DFT results

Crystal	Space group	System	Method	Remark	Isotropic ¹³C hyperfine coupling a [MHz]	Axial ¹³C hyperfine coupling b (A∥ = a + 2b) [MHz]
4H-SiC	#186	oxygen-vacancy pair (O_i–Vac_Si), 4H polytype, charge -1, spin 1/2, on the hexagonal site of Si, about Cs symmetry, nucleus: C with 3 Si at 1.79 Å, 3.45 Å from the atom with the most spin	r2SCAN on HSE06 geometries	in a test radical the isotropic part was over 25% off the all-electron value	43.3	8.42